DFT results

Crystal, Space group, System, Method, Remark, Result, measured
Sn2Cu2Pd3Ni, Pmmm, -, MACE-MPA-0 (machine-learned potential), -, heat of formation -0.28 eV per atom, -
Gd2O3, C2/m, -, GGA-PBEsol, -, ρ_calc 8.677 g/cm3; average nearest-neighbor distance 2.298 Å; unit-cell edge length a 6.415 Å; lattice constant b 3.707 Å; lattice constant c 5.834 Å; angle β between the conventional lattice vectors a and c 90.04 deg, Gd2O3 (Ia-3): density = 7.61 g/cm³
NiCr4InSe8, F-43m, -, v2-sregTM, doubtful, electronic density of states near the Fermi level (within about 0.4 eV) 0.340 states/eV per atom; spin polarization near the Fermi level 81.87 %; largest atomic spin magnetic moment 2.950 Bohr magnetons, -
tetradymite-type Sb2SeTe2, -, -, r²SCAN, -, calculated highest occupied to lowest unoccupied eigenvalue gap 0.168 eV, -
Y4N2S2Se, C2/m, "(010) surface, 5.7 Å film", r²SCAN, -, γ_surf 1.33 J m-2, -
InSn2SbTe5, Cmc21, -, HSE12s, -, calculated bandgap 1.07 eV, -
B2NP (110), Pmc21, 12.5 Å film, HLE17, -, electron affinity (EA) 4.89 eV, -
Ta2TiSiC4, P3m1, -, r2SCAN+SOC, -, electronic density of states near the Fermi level (within about 0.4 eV) 0.369 states/eV per atom, -
MnFeB3, Cmcm, "(001) surface, 8.8 Å film", GGA-PBEsol, -, work function 5.45 eV, -
ZrScPSe (11-20), R3m, 9.2 Å film, HSE, -, work function 3.38 eV, -
ordered Cd0.875Hg0.125S0.5Se0.5, P1, -, HSE, -, calculated maximum bandgap in the neighbourhood of the Fermi energy 1.548 eV; calculated highest occupied to lowest unoccupied eigenvalue gap 1.548 eV, -
Y2SiSe, P4/mmm, "neutral interstitial B (B_i), 32-atom cell, from the pure elements", r²SCAN, doubtful: it includes the strain energy of another functional's geometry, defect formation energy 1.58 eV, -
CoMoGe, -, "(001) slab, about 14 Å thick (on the ordered crystal's own axes), with Ta for the outermost Mo", GGA-PBEsol, doubtful, largest atomic spin magnetic moment 0.298 Bohr magnetons, -
TiTa3C4, I4/mmm, -, r²SCAN, -, heat of formation -0.85 eV per atom, -
Sb2As2Te3, Pm, -, rev-vdW-DF2, -, electronic density of states near the Fermi level (within about 0.4 eV) 0.187 states/eV per atom; Sb4Te3–As4Te3 mixing energy (R-3m endmembers as reference) 5.050 meV atom⁻¹, -
Sn2S3Te, C2/m, "sheet, 1 layer", rVV10, -, cleavage energy E_cl 0.37 J m-2, -